crystal, space group, system, functional, remark, result
LaAu2GaSi, P4/nmm, "neutral Ga-on-La antisite (Ga_La), vs. pure elements, 40 atoms/cell", r²SCAN+SOC, -, formation enthalpy 4.7 eV
LiMgCl2Br, P21/m, "(010) surface, 5.6 Å film", HSE06, -, mean NN distance 2.355 Å; vertical distance between the film's topmost and bottommost nuclei 5.965 Å; closest atom–atom distance 2.276 Å
Ba2Au2SnAs, P-6m2, "As-site Zn (Zn_As), 1 out of 4", r2SCAN, -, DOS within ~0.4 eV of E_F 0.473 states/eV per atom
YScNb2Ge2, P4mm, "neutral H interstitial, 24-atom cell", SCAN, -, DOS within ~0.4 eV of E_F 0.643 states/eV per atom
CaTiO3, Imma, "neutral O vacancy (3-fold site), 40-atom cell", r2SCAN, "doubtful: the moment doesn't fit the electron count, so bands are partly filled on this k-mesh", net magnetic moment of the simulation cell (spin only) 1.557 μB; largest on-site spin moment 0.111 μB
Sr4Pt2Au, R-3m, "(0001) slab, d_slab = 8.5 Å", PET-OMAD-S (machine-learned potential), -, surface energy σ 0.4 J m⁻²
double perovskite In2MnNiO6, -, "(010) slab, d_slab = 8.0 Å", HSE06, -, mean NN distance 1.929 Å; vertical distance between the film's topmost and bottommost nuclei 7.244 Å; closest atom–atom distance 1.774 Å
LaCuS2, P21/c, "S-site As (As_S) (3-fold site), 1 out of 16", HSE06, -, theoretical widest band gap in the vicinity of the Fermi level 1.073 eV; theoretical HOMO-LUMO gap 0.652 eV; net magnetic moment of the simulation cell (spin only) 1 μB; largest on-site spin moment 0.287 μB
PbSnPo2, R-3m, "(11-20) slab, d_slab = 9.2 Å", HISS, -, theoretical VBM–CBM gap 0.8 eV
In2Se3S2, Cm, -, HSE06+D3(BJ), -, theoretical VBM–CBM gap 1.4 eV
titanium(II) sulfide, I41md, "(100) slab, d_slab = 11.2 Å", r2SCAN, doubtful: the gap is so narrow that the bands may be crossed or inverted, theoretical minimum vertical band gap 0.143 eV
HfTi4C2N3, R3m, "neutral Ti vacancy (V_Ti) (site 4 of 4), periodic cell with 40 atoms", r²SCAN+SOC, -, DOS within ~0.4 eV of E_F 0.274 states/eV per atom